First-principles data

a Si dangling bond (backed by two N and one O) near the interface of Si4O5N2 on Si(001), 4.1 Å into the amorphous Si4O5N2 from interface 1, total charge 0, reaction: Si-H + HCl → Si-Cl + H2 / r2SCAN+rVV10 (remark: one path at one site in one model; not checked against measurements) / E_rel of the initial state (ref. charge-neutral passivated site alone and free HCl): 0.10 eV / energy at the top of the reaction barrier, taking the isolated uncharged passivated site plus HCl in vacuum as zero: 0.74 eV / E_final − [E(isolated neutral passivated site) + E(HCl, gas)]: 0.10 eV / ΔE(∞), reactants and products each at infinite separation: 0.20 eV